Computed values

compound & space group & functional & remark & result \\
\hline
LuAgH2F2 & R3m & LDA & - & theoretical electronic band gap 1.73 eV \\
Ni2Zn2SbAs & P4mm & r²SCAN & doubtful: it includes the strain energy of another functional's geometry & E_form -0.07 eV/atom \\